First-principles data

1. H2 on I-precovered Mo(321) (6.3 I/nm²), surface cell area 1.11 nm²: optB88-vdW//rev-vdW-DF2 (remark: a rough estimate, and no saddle) penetration barrier through the adlayer, relative to the gas-phase molecule 0.43 eV